{"formula": "vanadium diselenide", "case": "two-dimensional (2D) nanosheet", "xc": "revPBE", "remark": "doubtful", "work function Φ [eV]": 5.23}
{"formula": "TiSnS4", "case": "two-dimensional (2D) nanosheet, biaxial strain ε∥ = -1.5%", "xc": "PBE", "remark": "doubtful", "work function Φ [eV]": 6.28}
{"formula": "TaSe2", "case": "sheet", "xc": "PBE+SOC", "work function Φ [eV]": 5.37}
{"formula": "GeSSe", "case": "two-dimensional (2D) nanosheet", "xc": "PBE+SOC", "remark": "doubtful", "work function Φ [eV]": 5.79}
{"formula": "HfVS4", "case": "sheet", "xc": "PBE", "work function Φ [eV]": 5.80}
{"formula": "NbSnSe2Te2", "case": "two-dimensional (2D) nanosheet", "xc": "rev-vdW-DF2", "remark": "doubtful", "work function Φ [eV]": 5.16}
{"formula": "carbon", "case": "two-dimensional (2D) nanosheet", "xc": "PBEsol", "remark": "doubtful", "work function Φ [eV]": 4.31}
{"formula": "CuC2N2Se2", "case": "sheet", "xc": "PW91", "work function Φ [eV]": 5.22}